Computed values

hexagonal intermetallic NiCu₂Sn₂ (space group P6̄m2, No. 187)
functional: AM05
mean atomic volume: 15.9 A^3/atom

monoclinic ZrMg₂S₂O₂ (space group Cm, No. 8)
functional: DFT-PBEsol
mean atomic volume: 17.4 A^3/atom

HfTiO4 (space group I41/amd), on the lattice of HfSiO4
functional: HLE16
theoretical E_gap: 3.92 eV
experiment: HfTiO4 (orthorhombic, Pbcn): optical gap = 3.42 eV (film, annealed, indirect allowed transition, XPS Hf:Ti 0.38:0.62, optical absorption)

rhombohedral zinc scandium selenide ZnScSe₂ (space group R3̄m, No. 166), lattice fixed to that of MgScSe₂
functional: DFT-PBEsol
remark: without LO-TO splitting
ω_max(Γ): 270 cm⁻¹